| crystal | system | method | remark | result |
|---|---|---|---|---|
| polar orthorhombic (Pca21) Hf0.5Zr0.5O2 with Ti on 9.38% of the cation sites | stress-free, one quasi-random Zr15Hf14Ti3O64 cell | LDA | - | tr(ε^S)/3 (static, relative) 26.1; clamped static relative permittivity along a (long axis) 22.6; static relative permittivity ε_r along the b axis at constant strain 28.4; static dielectric constant along the polar c axis at fixed strain 27.3 |
| anatase TiO2 with 3 Si for Ti in 8 formula units | one quasi-random cell, stress-free, space group P2, the ideal anatase cell's axes a ≤ b, single domain at 0 K and fixed strain | r²SCAN+rVV10 with PBEsol's Born charges and ε∞ | this method missed its lab check | mean static relative permittivity 24.8; static dielectric constant along a 26.6; b-axis static k value 26.6; c-axis static dielectric constant 21.2 |
| monoclinic (P21/c) HfO2 with La on 6.25% and Sc on 6.25% of cation sites and compensating vacancies on 3.12% of O sites | fully relaxed, single Hf28La2Sc2O62 SQS | r2SCAN | - | tr(ε^S)/3 (static, relative) 18.3; smallest principal component of the clamped static dielectric tensor 15.6; intermediate principal static dielectric constant at constant strain 18.9; greatest principal value of the static relative permittivity tensor at zero strain change 20.4 |
| perovskite SrTiO3 with 1 La for Sr and 1 Al for Ti in 4 formula units | lowest arrangement found, (001) film at +2% biaxial strain, space group P1, pseudocubic axes a ≤ b, single domain at 0 K and fixed strain | PBEsol | the same calculation in r2SCAN+rVV10 missed its lab check; a very soft mode makes the permittivity uncertain normal to the film; functionals disagree on how polar it is; for one orientation of the dopants; the cell is polar, so this may be a frozen ferroelectric's response; omits the quantum motion that keeps real SrTiO3 non-polar | mean static relative permittivity 98.4; static k value in the film thickness direction 55.5; static dielectric constant along a 118; b-axis static k value 122; c-axis static dielectric constant 55.5 |
| rutile TiO2 with 2 La for Ti and 1 O vacancy in 8 formula units | lowest arrangement found, (101) film clamped to the lattice of SnO2, space group P1, the ideal rutile cell's axes, single domain at 0 K and fixed strain | LDA | the same calculation in r2SCAN+rVV10 missed its lab check; the rutile cell is probably only metastable; the rutile cell is partly reconstructed; for one orientation of the dopants; undoped rutile TiO2 comes out much too soft | mean static relative permittivity 22.0; static k value in the film thickness direction 26.9; static dielectric constant along a 21.3; b-axis static k value 20.0; c-axis static dielectric constant 24.6 |
| P21/c ZrO2 with 6.25% of the cations replaced by Al, charge-balanced by O vacancies at 1.56% site concentration | in-plane cell vectors of the polar phase's (001) plane scaled by 0% biaxial strain, own orientation of lowest energy, one special quasi-random Zr30Al2O63 cell | r²SCAN+rVV10 | not checked against measurements | tr(ε^S)/3 (static, relative) 19.2; clamped static out-of-plane κ for the long axis along the film normal and the 2-fold axis in the film plane 16.3; direction-averaged optical permittivity 4.79; smallest principal component of the clamped static dielectric tensor 16.0; intermediate principal static dielectric constant at constant strain 20.4; greatest principal value of the static relative permittivity tensor at zero strain change 21.4 |
| t-phase Hf0.5Zr0.5O2 (space group P42/nmc) with 6.25 cation% Si | in-plane cell vectors of the polar phase's (111) plane scaled by 0% biaxial strain, own orientation of lowest energy, one special quasi-random Hf15Zr15Si2O64 cell | LDA | the same calculation in r2SCAN+rVV10 missed its lab check; the tetragonal cell is distorted, and is tetragonal only on average | tr(ε^S)/3 (static, relative) 32.4; static ε_zz at fixed strain, z along the film normal and the fourfold axis at about 55° to z 33.4; smallest principal component of the clamped static dielectric tensor 19.3; intermediate principal static dielectric constant at constant strain 37.1; greatest principal value of the static relative permittivity tensor at zero strain change 40.8 |
| Pca2₁ HfO2 with In on 12.5% and Ta on 12.5% of the cation sites | fully relaxed, single Hf24In4Ta4O64 SQS | HSE06 | - | tr(ε^S)/3 (static, relative) 22.2; clamped static relative permittivity along a (long axis) 19.2; static relative permittivity ε_r along the b axis at constant strain 24.2; static dielectric constant along the polar c axis at fixed strain 23.1 |
| oxygen-deficient m-HfO2, S.G. P21/c, 3.12% of the oxygen sublattice vacant without charge compensation | lattice-matched to the (001) plane of the polar phase at +2% biaxial strain, in its own lowest-energy orientation, Hf32O62 supercell | LDA | not checked against measurements | tr(ε^S)/3 (static, relative) 17.8; clamped static ε_⊥ with the long axis and the twofold axis in-plane 20.6; direction-averaged optical permittivity 5.55; smallest principal component of the clamped static dielectric tensor 14.8; intermediate principal static dielectric constant at constant strain 18.1; greatest principal value of the static relative permittivity tensor at zero strain change 20.6 |
| polar Pca2₁ Hf0.5Zr0.5O2 containing Pb on 6.25% of cation sites together with compensating O-site vacancies on 3.12% of O sites | fully relaxed, single Hf15Zr15Pb2O62 SQS | r²SCAN+rVV10 | - | tr(ε^S)/3 (static, relative) 23.8; clamped static relative permittivity along a (long axis) 21.7; static relative permittivity ε_r along the b axis at constant strain 24.2; static dielectric constant along the polar c axis at fixed strain 25.7 |
| Mg-doped tetragonal (P42/nmc) Hf0.5Zr0.5O2 with Mg on 3.12% of cation sites and compensating vacancies on 1.56% of O sites | in-plane cell vectors of the polar phase's (111) plane scaled by -3% biaxial strain, own orientation of lowest energy, one special quasi-random Zr16Hf15MgO63 cell | PBEsol | the same calculation in r2SCAN+rVV10 missed its lab check; the tetragonal cell is distorted, and is tetragonal only on average | tr(ε^S)/3 (static, relative) 23.1; static ε_zz at fixed strain, z along the film normal and the fourfold axis at about 55° to z 20.3; smallest principal component of the clamped static dielectric tensor 17.4; intermediate principal static dielectric constant at constant strain 23.2; greatest principal value of the static relative permittivity tensor at zero strain change 28.6 |
| aluminum–gallium co-doped tetragonal ZrO2 (P42/nmc), on 3.12% and 3.12% of cation sites respectively, with 1.56% of O sites vacant as compensation | fully relaxed, single Zr30AlGaO63 SQS | r²SCAN+rVV10 | this method missed its lab check | tr(ε^S)/3 (static, relative) 41.6; smallest principal component of the clamped static dielectric tensor 19.2; intermediate principal static dielectric constant at constant strain 47.2; greatest principal value of the static relative permittivity tensor at zero strain change 58.4 |
| polar orthorhombic (Pca21) HfO2 with Y on 6.25% of the cation sites and compensating vacancies on 1.56% of the O sites | (111) film at +3% biaxial strain, one quasi-random Hf30Y2O63 cell | r2SCAN | not checked against measurements | tr(ε^S)/3 (static, relative) 29.3; ε_⊥ (static, normal to the film plane, fixed strain) 26.5; direction-averaged optical permittivity 4.60; clamped static relative permittivity along a (long axis) 20.5; static relative permittivity ε_r along the b axis at constant strain 30.3; static dielectric constant along the polar c axis at fixed strain 37.2 |
| polar Pca2₁ phase of HfO2 with 12.5 cat.% Te | fully relaxed, single Hf28Te4O64 SQS | HSE06 | - | tr(ε^S)/3 (static, relative) 29.1; clamped static relative permittivity along a (long axis) 36.3; static relative permittivity ε_r along the b axis at constant strain 26.4; static dielectric constant along the polar c axis at fixed strain 24.5 |
| P21/c HfO2 with 6.25% of the cations replaced by Ba, charge-balanced by O vacancies at 3.12% site concentration | in-plane cell vectors of the polar phase's (001) plane scaled by +2% biaxial strain, own orientation of lowest energy, one special quasi-random Hf30Ba2O62 cell | r²SCAN+rVV10 | not checked against measurements; the monoclinic phase is strongly distorted | tr(ε^S)/3 (static, relative) 18.6; clamped static ε_⊥ with the long axis and the twofold axis in-plane 21.6; direction-averaged optical permittivity 4.51; smallest principal component of the clamped static dielectric tensor 15.6; intermediate principal static dielectric constant at constant strain 18.5; greatest principal value of the static relative permittivity tensor at zero strain change 21.9 |
| P21/c Hf0.5Zr0.5O2 with 18.8% of the cations replaced by Cr, charge-balanced by O vacancies at 4.69% site concentration | fully relaxed, single Hf13Zr13Cr6O61 SQS | HSE06 | - | tr(ε^S)/3 (static, relative) 17.5; smallest principal component of the clamped static dielectric tensor 15.8; intermediate principal static dielectric constant at constant strain 18.2; greatest principal value of the static relative permittivity tensor at zero strain change 18.6 |